compound & space group & theory & ΔHf [eV atom⁻¹] \\
\hline
ordered Hf0.5Zr0.5O2 & P-4m2 & r2SCAN+rVV10 & -3.80 \\
Rb3Bi2SbF12 & Pna21 & DFT (r2SCAN) & -2.74 \\
erbium orthoborate & R-3c & DFT (r2SCAN) & -3.39 \\
grumiplucite (Bi2HgS4) & - & r2SCAN+D4 & -0.41 \\